Calculated properties

compound	system	functional	remark	result
N_O defect near the interface between amorphous Al<sub>2</sub>O<sub>3</sub> and the amorphous InGa<sub>3</sub>Zn<sub>2</sub>O<sub>8</sub> beneath it	at a depth of 1.8 Å in amorphous Al<sub>2</sub>O<sub>3</sub> from interface 1, with 2 Al and 1 Ga nearest neighbors	HISS	one site in one model; shallow levels aren't counted; includes a wider rearrangement of the stack; a more oxidized form may be more stable	equilibrium trap charge state with E<sub>F</sub> at E<sub>v</sub> of a-InGa<sub>3</sub>Zn<sub>2</sub>O<sub>8</sub> 3 e; stable charge state at the CBM of amorphous InGa<sub>3</sub>Zn<sub>2</sub>O<sub>8</sub> -1 e
an O vacancy with added N near the interface of amorphous HfO2 on amorphous InGa3Zn2O8	0.1 Å into the amorphous HfO2 from interface 2	TASK	one site in one model; shallow levels aren't counted; the passivant doesn't stay bonded at the defect; the defect moves or rebonds away from this site; includes a wider rearrangement of the stack; a more oxidized form may be more stable; its depth differs with its charge	equilibrium trap charge state with E<sub>F</sub> at E<sub>v</sub> of a-InGa<sub>3</sub>Zn<sub>2</sub>O<sub>8</sub> 5 e